Simulation summary

| crystal | symmetry | case | method | theoretical direct gap E$_g$,dir [eV] |
|---|---|---|---|---|
| ordered Ge$_{0.5}$Si$_{0.5}$O$_2$ | P2/c | biaxial ε$_∥$ = +2%, (001) plane | WC | 2.546 |